Calculated properties

Q: What does r²SCAN+rVV10 give for wurtzite GaN co-doped with Sr (4.17% of cation sites) and Ge (4.17% of cation sites) (relaxed lattice parameters and positions (zero stress), one Ga44Sr2Ge2N48 SQS, no configurational averaging)?
A: The average Born effective charge of Ga perpendicular to the c axis is 2.65 e, the mean Born effective charge of gallium parallel to the c axis is 2.78 e, the average Born effective charge of Sr perpendicular to the c axis is 2.30 e, the mean Born effective charge of strontium parallel to the c axis is 2.40 e, the average Born effective charge of Ge perpendicular to the c axis is 3.10 e and the mean Born effective charge of germanium parallel to the c axis is 3.22 e.